Calculated properties

La-doped tetragonal (P42/nmc) HfO2 with La on 6.25% of cation sites and compensating vacancies on 1.56% of O sites (no applied stress, one SQS realization with cell contents Hf30La2O63) was studied in r2SCAN (remark: not checked against measurements; the tetragonal cell is distorted, and is tetragonal only on average), where its average high-frequency dielectric constant ε∞ equals 4.69.